First-principles data

compound	space group	system	functional	remark	result
IGZO	R3m	Ta replacing Zn, ordered structure, charge state +3, phonon-carrier scattering neglected, directionally averaged	PBEsol (partly with r2SCAN force constants) + T-matrix and Boltzmann transport	the same calculation in r2SCAN missed its lab check on dopants that give free carriers; the defect's scattering is probably a little low; the real, disordered material conducts heat much less well	threshold defect concentration (lowering the lattice thermal conductivity at 300 K by 50%) 3.6e+20 cm⁻³
wurtzite AlN	P63mc	interstitial Co, charge -1, no free-carrier scattering, averaged over directions	r2SCAN + T-matrix and Boltzmann transport	this method missed its lab check on dopants that give free carriers; the defect's scattering is probably a little low	threshold defect concentration (lowering the lattice thermal conductivity at 300 K by 10%) 3.7e+18 cm⁻³; threshold defect concentration (lowering the lattice thermal conductivity at 300 K by 50%) 5.5e+19 cm⁻³
wurtzite GaN	P63mc	interstitial Al, charge +1, no free-carrier scattering, averaged over directions	PBEsol (partly with r2SCAN force constants) + T-matrix and Boltzmann transport	the same calculation in r2SCAN missed its lab check on dopants that give free carriers; the defect's scattering is probably a little low; rough, as an atom is too loosely held to be harmonic	threshold defect concentration (lowering the lattice thermal conductivity at 300 K by 10%) 3.1e+18 cm⁻³; threshold defect concentration (lowering the lattice thermal conductivity at 300 K by 50%) 4.8e+19 cm⁻³
rutile stannic oxide	-	Cl replacing O, charge state +1, free-carrier scattering neglected, directionally averaged	PBEsol (partly with r2SCAN force constants) + T-matrix and Boltzmann transport	the same calculation in r2SCAN missed its lab check on dopants that give free carriers; the defect's scattering is probably a little low	threshold defect concentration (lowering the lattice thermal conductivity at 300 K by 10%) 4.4e+19 cm⁻³; threshold defect concentration (lowering the lattice thermal conductivity at 300 K by 50%) 6.8e+20 cm⁻³